single Pt adatom at a close-packed step on vicinal Nb(110)
functional: transition-state theory on RPBE with PBEsol's prefactor
remark: the same calculation in r2SCAN+rVV10 missed its lab check on barriers; the slab's magnetism may be an artefact; the prefactor is assumed, and may be tenfold off
rate per path of descending the step by exchange (25 °C): 0.39 s⁻¹
rate per path of descending the step by exchange (100 °C): 130 s⁻¹
rate per path of descending the step by exchange (250 °C): 90000 s⁻¹
rate per path of descending the step by exchange (400 °C): 3.4e+06 s⁻¹

InSb (F-43m) with Zn replacing 3.12% of the In atoms (4.5×10²⁰ cm⁻³), periodically arranged neutral impurities, cell dimensions from r2SCAN+rVV10 for the undoped crystal, no spin-orbit interaction
functional: TASK on r2SCAN geometries
remark: not checked against measurements
shift of the valence band edge on doping (aligned at the host's cores): 0.049 eV
spectral weight kept by the valence band edge: 99 %
share of the valence band edge on Zn: 0.9 %
shift of the conduction band edge on doping (aligned at the host's cores): 0.053 eV
spectral weight kept by the conduction band edge: 100 %
share of the conduction band edge on Zn: 1.3 %

Pd2Si in P-62m, Cd migration by the vacancy mechanism, on Pd's site, paired with a vacancy of Pd
functional: r²SCAN
remark: not checked against measurements; activation energies built on it missed their lab check
migration barrier (within the (001) plane): 1.19 eV
upper bound on the migration barrier (in all three dimensions): 1.41 eV
top of the highest hop in which the guest moves (above the lowest guest-vacancy pair): 0.11 eV

Mn-for-Si substitution at the (131) twin boundary of C54-TiSi2, 2.74 at./nm² of solute, a < b < c
functional: r2SCAN + Landauer transport
remark: this method missed its lab check on pure metals' clean boundaries; what a magnetic solute adds depends strongly on the functional; may not be converged
specific resistance of one spin channel alone (spin up): 4.07 fΩ m²
specific resistance of one spin channel alone (spin down): 4.14 fΩ m²